Simulation summary

TASK gives GaScGe2O7 in C2, monoclinic (remark: doubtful) a hole effective mass (harmonic mean over directions) of 1.699 m_0. DFT-PBEsol gives Pb6S2SeTe3 in C2/m, monoclinic (remark: doubtful) a hole effective mass (harmonic mean over directions) of 0.106 m_0. HLE17 predicts that LaLuNb2O8 in I-4, tetragonal (remark: doubtful) has a hole effective mass (harmonic mean over directions) of 2.678 m_0. DFT-PBEsol gives ordered PbS0.4Se0.2Te0.4 in C2/m, monoclinic (remark: doubtful) a hole effective mass (harmonic mean over directions) of 0.118 m_0.